TaInSe₂ (P-6m2) / HSE06 hybrid DFT / formation enthalpy -0.75 eV/atom
CsRbK₂Cl₄ (P2/m) / r2SCAN meta-GGA / formation enthalpy -2.23 eV/atom
LaMo₂Ga₂C (P4/mmm) / DFT-LDA (remark: doubtful: it includes the strain energy of another functional's geometry) / formation enthalpy -0.37 eV/atom
BaSr3Sb2O (I4mm) / r2SCAN meta-GGA / formation enthalpy -1.84 eV/atom
PdGa₂ (I4/mcm) / DFT (PBEsol) / formation enthalpy -0.44 eV/atom
In₇P₅Sb₂ (R3m) / r2SCAN+SOC (remark: doubtful: it includes the strain energy of another functional's geometry) / formation enthalpy -0.29 eV/atom
In₂S₂Se (Imm2) / r2SCAN meta-GGA / formation enthalpy -0.70 eV/atom
Hf₂PtPd (Amm2) / MACE-MPA-0 (machine-learned potential) / formation enthalpy -0.92 eV/atom
Ti2NbAl5 (Pmmm) / MS-PBEl / formation enthalpy -0.40 eV/atom
Cd₃Mg₂Se₂Te₃ (R3m) / MACE-MPA-0+D3(BJ) (machine-learned potential) / formation enthalpy -0.63 eV/atom
CaIrCuSi2 (I-4m2) / r2SCAN meta-GGA / formation enthalpy -0.66 eV/atom
Mo₂CSi (Pmn2₁) / vdW-DF3-opt2 / formation enthalpy -0.13 eV/atom
TiMg₂ (P6/mmm) / rSCAN / formation enthalpy 0.24 eV/atom
Au₂In₂S₃Se (C2) / rev-vdW-DF2 (remark: doubtful: it includes the strain energy of another functional's geometry) / formation enthalpy -0.33 eV/atom
Cd₂Zn₂Se₃Te (Pm) / DFT (PBEsol) / formation enthalpy -0.54 eV/atom
ScYN₂ (Pmmm) / r2SCAN meta-GGA / formation enthalpy -2.06 eV/atom